First-principles data

DFT-r2SCAN predicts that a missing Zn atom adjacent to a N dopant on an O site (v_Zn–N_O) in zincite (ZnO) (charge -2, Cs symmetry, local vibrational mode: the 3rd highest of 3, in a phonon gap) (remark: its lab check passed, but had no case like this) has a harmonic wavenumber of 316 cm-1 and a harmonic wavenumber (¹⁵N in place of ¹⁴N at the defect's N) of 312 cm-1.
r2SCAN+rVV10 predicts that the reaction Si-N + H2 → Si-H + H-N of one molecule with one Si-N bond in Hf2Si2O5N2 with an amorphous structure (single representative site, d(Si–N) = 1.69 Å, attacked Si coordination: 2 O + 2 N, leaving N coordination: 3 Si, ∠Si–N–Si = 120° and 151° to the breaking bond) (remark: barely checked against measurements; a learned potential made the glass; other bonds change too; probably about 0.2 eV too low, to judge by coupled cluster on molecules; the search is unsure in glasses with a metal; the attacked bond doesn't fully break) has a transition-state energy (relative to the free gas and the empty glass) of 2.63 eV and an activation barrier (from the molecule's lowest state beside the bond) of 2.92 eV.
r2SCAN+rVV10 predicts that an N atom (bonded to 2 C and Si, and to W of the surface; one of 3 alike) of intact adsorbed SiH(NMe2)3 on clean (110) surface of tungsten (θ = 0.88 nm⁻²) (remark: at best metastable, as a reacted form is lower) has a bond length N-C of 1.48 Å, a bond length N-Si of 1.87 Å, a bond length N-W (to the surface) of 2.27 Å and a height above the adsorbate-free surface's top heavy atom of 2.4 Å.
r2SCAN+rVV10 predicts that a surface Ge atom (bonded to 3 Ge, and to In of the adsorbate; 0.1 Å above the adsorbate-free surface's top heavy atom) beside the adsorbed product of the step Ge-H* + InMe3 → Ge-InMe2* + CH4 on germanium (100) surface in the 2×1 reconstruction with one hydrogen atom bonded to each dimer atom (θ = 0.78 nm⁻²) (remark: the product may have lower forms) has a shortest bond length Ge-Ge of 2.46 Å, a longest bond length Ge-Ge of 2.52 Å and a bond length Ge-In (to the adsorbate) of 2.64 Å.
PBEsol on HSE06 geometries gives a vanadium dopant on a Si site adjacent to a Cl dopant on a C site in 4H-SiC (4H polytype, charge 0, spin 1, on the quasi-cubic site of C and the quasi-cubic site of Si, about Cs symmetry, nucleus: C with 3 Si at 1.84 Å and 1 V at 1.98 Å, 1.98 Å from the atom with the most spin, mean of 3 alike) an isotropic ¹³C hyperfine coupling a of -8.72 MHz, an axial ¹³C hyperfine coupling b (A∥ = a + 2b) of 1.69 MHz and a net spin on the atom (in its Voronoi cell) of 0.017 electrons.
HSE06 on r2SCAN geometries predicts that an In atom (bonded to 5 O; 3.37 Å from the defect) at interstitial H (charge -1; as H on metal; nearest metals Ga at 1.8 Å, In at 1.9 Å, Zn at 3.0 Å, In at 3.4 Å and In at 3.4 Å) in amorphous In-Ga-Zn oxide (In:Ga:Zn = 3:1:1) (remark: such values missed their lab check, which had only other elements; a learned potential made the glass; usually not the lowest form at this charge) has a quadrupole coupling C_Q of ¹¹⁵In of -70 MHz.
DFT-PBEsol predicts that the band of the Si-O stretch of OH bonded to Si (mixed with the motion of the slab's own bonds; bend of OH bonded to Si; 2 modes per cell) at the reacting site before the step O-SiMe3* + GaMe3 → O-GaMe2* + SiMe4 (earlier: SiMe3(NMe2) binds at O-H and loses NMe2 as HNMe2) on OH-terminated α-cristobalite SiO2(101) with 4.9 single Si-OH groups per nm² (cell covering 1.6 square nanometres) has a mean length of the stretching bonds of 1.634 Å.
r2SCAN molecular dynamics predicts that the recoil ejection of SiO2 from the surface of 2×1-reconstructed Si0.5Ge0.5(100) with one H on each dimer atom, modified by adding O at 3.3 per nm² (E_kick = 16.15 eV away from the surface along its normal, on SiO2 as a whole incl. bridging ligands, single run, 1 Si-Ge, 1 Si-O and 2 O-Si anchoring bonds, Si 2.69 Å below the topmost atom, 1.22 nm² cell, 0 K, fragment tracked as kicked atoms with attached ligands, dissociated ones removed) has a magnetic moment within the departing fragment's atomic spheres (at 7.64 fs) of 0.00 μB, a magnetic moment within the departing fragment's atomic spheres (at 16.3 fs) of 0.00 μB, a magnetic moment within the departing fragment's atomic spheres (at 25.28 fs) of 0.00 μB, a magnetic moment within the departing fragment's atomic spheres (at 37.28 fs) of 0.00 μB, a magnetic moment within the departing fragment's atomic spheres (at 50.78 fs) of 0.00 μB and a magnetic moment within the departing fragment's atomic spheres (at 65.63 fs) of 0.00 μB.
DFT-r2SCAN gives hydrogen interstitial close to the amorphous HfO2/amorphous SiO2 interface (0.8 Å inside a-HfO2 from interface 1, coordinated by 1 O (q = +1) or 2 Hf (q = -1)) (remark: one site in one model; the H stays a proton, with its electrons on the stack's own atoms; the same calculation in HSE06 missed its lab check) an effective correlation energy U (charge 0) of -2.52 eV.
rev-vdW-DF2 gives Mo(PF3)6 on tetragonal MoSi2(112), Si-terminated, precovered with CH3 (3.6 nm⁻²) (1.65 nm² of surface per periodic cell) a longest Mo-P bond length within the adsorbate of 2.37 Å and a longest F-P bond length within the adsorbate of 1.58 Å.
optB88-vdW//rev-vdW-DF2 gives the reaction HCl* → Cl* + H* on Si-terminated NbSi2(10-12) precovered with 13.7 O per nm² (1.53 nm² cell) (remark: the same calculation in rev-vdW-DF2 missed its lab check on clean surfaces' barriers; the layer has a lower arrangement that the search missed; the surface itself rearranges; counts from the reactant's rearranged layer; the top may be too high, as its layer is in a higher form than the reactant's; may include a further rebuilding of the surface; a lower path, on which other bonds change too, may exist; any barrier to entering the layer is left out; no saddle, as the path falls straight to the products) an energy of the proposed path's top relative to the gas-phase reactant of -0.27 eV.
transition-state theory on RPBE gives a lone Bi adatom at a square-microfaceted A step on Co(0001) (remark: the same calculation in r2SCAN+rVV10 missed its lab check on barriers; only a scale, as the barrier is under 3 kT) a rate per path of hopping on the terrace (25 °C) of 8.9e+10 s⁻¹, a rate per path of hopping on the terrace (100 °C) of 1.4e+11 s⁻¹, a rate per path of hopping on the terrace (250 °C) of 2.2e+11 s⁻¹ and a rate per path of hopping on the terrace (400 °C) of 2.9e+11 s⁻¹.
HSE06 on r2SCAN geometries gives an O atom (neighbours Ga at 1.84 Å (which has 4 O), Ga at 1.85 Å (3 O), Zn at 1.95 Å (4 O); 2.91 Å from the defect) at an O vacancy with one H 2.5 Å away (charge 0; as H on metal; the missing O was bonded to 1 In, 1 Ga and 2 Zn; the metals nearest to the vacant site are Ga at 1.8 Å, Zn at 2.1 Å, In at 2.4 Å, Zn at 2.5 Å and Ga at 3.3 Å) in amorphous mixed oxide of indium, gallium and zinc in the atomic proportions 1:1:4 (remark: not checked against measurements; a learned potential made the glass; this form is never the stable one in HSE06) an isotropic ¹⁷O hyperfine coupling of -26.6 MHz, a principal ¹⁷O hyperfine value (smallest in size) of -14.5 MHz, a principal ¹⁷O hyperfine value (middle in size) of -14.9 MHz and a principal ¹⁷O hyperfine value (largest in size) of -50.5 MHz.
DFT-r2SCAN predicts that interstitially incorporated H close to where the SiO2 film meets the Si(001) substrate in model 2 (1.1 Å into the Si from interface 1, bonded to 2 Si at charge +1, bonded to 1 Si at charge -1) (remark: one site in one model; includes a wider rearrangement of the stack; its depth differs with its charge; the same calculation in HSE06 missed its lab check) has a transition level above valence band of Si (+1/-1) of 0.54 eV.
optB88-vdW//rev-vdW-DF2 predicts that CH2CHCH adsorbed on Al/Ir-terminated IrAl(110) precovered with 5.9 AlCl per nm² (1.02 nm² cell) (remark: the same calculation in rev-vdW-DF2 missed its lab check on clean surfaces; the layer rearranges into a higher form than its reference, and a lower one may exist) has a formation energy (against CH4(g) and H2(g)) of 3.94 eV and a change in adsorption energy from the clean surface (positive if weaker) of 1.09 eV.
DD-RSH-CAM predicts that an Au interstitial (Au_i) in c-BAs (remark: a lower state may be missing; not converged with the cell's size; spin-orbit coupling matters here, and is left out; less sure for a partly filled d or f shell; a charge may not be stable; this method missed its lab check) has a transition level above valence band (0/-1) of 1.43 eV and a transition level below conduction band (0/-1) of 0.36 eV.